Calculated properties

formula	space group	functional	me* [m₀]
Ga1 N2 Y1	Cm	GGA-PBEsol	0.23